Computed values

NbNiSi2(100) surface (P4/nmm, #129), 5.3 Å film
functional: DFT-HSE06
remark: doubtful
electron work function: 4.61 eV